First-principles data

| formula | space group | case | theory | result |
|---|---|---|---|---|
| potassium terbium copper sulfide KTb$_{2}$CuS$_{4}$ | Cmcm, No. 63 | - | r2SCAN+rVV10 | formation energy per atom -1.95 eV atom⁻¹ |
| strontium zirconium oxide Sr$_{4}$Zr$_{3}$O$_{10}$ | Fmm2, No. 42 | (111) surface | r2SCAN | surface energy σ 1.13 J/m2 |
| antiperovskite Fe$_{3}$PtN | - | - | r2SCAN | bulk elastic modulus 217 GPa |
| uranium cobalt germanide UCoGe | Pnma, No. 62 | (101) surface | r2SCAN | adsorption energy of intact H$_{2}$O (r²SCAN) -0.81 eV |